Computed values

Crystal, Symmetry, Theory, Absorption of a small sphere in water (400 to 700 nm) [μm²/μm³], Absorption of a small sphere in water (700 to 1350 nm) [μm²/μm³]
Ba₂Ca₆Ir, #225, DFT (r2SCAN), 43, 11
Sr₂Rh₄Ga₃Sn, #115, DFT (r2SCAN), 24, 5.4